Simulation summary

r2SCAN+rVV10 gives a free-standing (011) film of 8 cation layers cut from polar orthorhombic (Pca21) ZrO2 (polar axis c, at +3% biaxial strain, with 1 × (OH⁻ added on the positive face and H⁺ added on the negative face) per 40 Å² cell) (remark: not checked against measurements; sensitive to the arrangement of H; the k-mesh can miss a band edge) an electron affinity (EA) based on the bulk conduction band edge, on the face with positive polarisation charge of 3.04 eV and a χ (bulk CBM, P⁻ surface) of 1.36 eV.
r2SCAN+rVV10 predicts that a substrate-free HfO2 film 4 cation layers thick, cut parallel to the (101) plane of the tetragonal P42/nmc crystal (Miller indices referred to a 3.6 × 3.6 × 5.2 Å cell, clean surface) (remark: not checked against measurements; the k-mesh can miss a band edge) has an electron affinity from the bulk CBM, averaged over both surfaces of 2.51 eV.
r2SCAN+rVV10 predicts that a free-standing (010) slab of monoclinic (P21/c) Hf0.5Zr0.5O2 with 6 cation layers (ordered in alternate Hf and Zr planes, both in-plane lattice constants strained by +3%, zero adsorbate coverage) (remark: not checked against measurements; the k-mesh can miss a band edge) has a bulk-referenced EA on the higher-vacuum-level side of the slab of 3.86 eV and an EA (bulk band edge, lower-vacuum-level surface) of 3.78 eV.